PBEsol (partly with r2SCAN force constants) + T-matrix and Boltzmann transport predicts that a Zr-on-C substitution in 4H-silicon carbide (polytype 4H, C k-site, charge state +1, 1 unpaired e⁻, Zr relaxed off-site, carrier scattering excluded, direction-averaged) (remark: the same calculation in r2SCAN missed its lab check on dopants that give free carriers; the defect's scattering is probably a little low; leaves out scattering by the defect's spin or reorientation; from a small supercell, whose images affect the defect strongly) has a number density of defects degrading the 300 K lattice thermal conductivity by 10% of 1.1e+18 cm^-3 and a number density of defects degrading the 300 K lattice thermal conductivity by 50% of 2.2e+19 cm^-3.
HSE06 (partly with r2SCAN force constants) + T-matrix and Boltzmann transport predicts that a Ce-on-Al substitution in α-aluminium oxide (defects of charge +1, no scattering by free electrons or holes, mean over crystal directions) (remark: the same calculation in r2SCAN missed its lab check on dopants that give free carriers; the defect's scattering is probably a little low; may not be converged in the phonon mesh) has a number density of defects degrading the 300 K lattice thermal conductivity by 10% of 1.4e+19 cm^-3 and a number density of defects degrading the 300 K lattice thermal conductivity by 50% of 2.3e+20 cm^-3.
HSE06 (partly with r2SCAN force constants) + T-matrix and Boltzmann transport predicts that interstitial N in cubic BAs (F-43m) (charge -1, no free-carrier scattering) (remark: the same calculation in r2SCAN missed its lab check on dopants that give free carriers; from a small supercell, whose images affect the defect strongly; rough, as an atom is too loosely held to be harmonic; rough, as it relaxed to another structure than r2SCAN's; that move may be an artifact of one k-point; rough, as its distortion may be an artifact of one k-point) has a number density of defects degrading the 300 K lattice thermal conductivity by 10% of 7.5e+17 cm^-3 and a number density of defects degrading the 300 K lattice thermal conductivity by 50% of 8.1e+18 cm^-3.
PBEsol (partly with r2SCAN force constants) + T-matrix and Boltzmann transport predicts that a vacancy on the Hf sublattice of baddeleyite-type hafnium dioxide (defects of charge -4, no scattering by free electrons or holes, mean over crystal directions) (remark: the same calculation in r2SCAN missed its lab check on dopants that give free carriers; the defect's scattering is probably a little low; the change in the bonds probably reaches beyond the atoms calculated; the host's anharmonic force constants fit less well than usual; a lower structure may have been missed; this charge state may not be the stable one) has a number density of defects degrading the 300 K lattice thermal conductivity by 10% of 1.4e+19 cm^-3 and a number density of defects degrading the 300 K lattice thermal conductivity by 50% of 2e+20 cm^-3.